Calculated properties

r2SCAN molecular dynamics predicts that the recoil ejection of HCl from the surface of hydroxylated monoclinic HfO2(001), with 7.6 bridging OH per nm², then modified (added HCl: 7.6 per nm²) (HCl kicked as a whole along the outward surface normal, no covalent bonds to the surface, Cl outermost, 1.06 nm² cell, 0 K) (remark: not checked against measurements) has a minimum recoil energy for ejection of 0.357 eV and a threshold recoil energy as a multiple of the removal energy without relaxation of 0.90.
r2SCAN molecular dynamics gives the recoil ejection of F from the surface of clean Si(100)-p(2×2) (buckled dimers) + 6.8 HF/nm² (outermost F atom with 1 F-Si bond to the surface, recoil along the outward surface normal, 1.18 nm² cell, 0 K) (remark: this method missed its lab check on differences between elements' cohesive energies) a threshold recoil energy at which the F leaves as F3Si of 7.09 eV.